Q: What does optB88-vdW//r²SCAN+rVV10 give for tricarbonyl(trimethylenemethane)ruthenium adsorbed on a full inhibitor layer of 1-octanethiol (bound by OctSH → C8H17S* + ½ H2; 5.6 per nm²), less one molecule per cell, on bare TiN(100) (1.78 nm² cell) (remark: not checked against measurements; its electronic state is in doubt; the reference layer relaxed to a lower form)?
A: The E$_{ads}$ of the molecule (negative = bound) is -0.63 eV.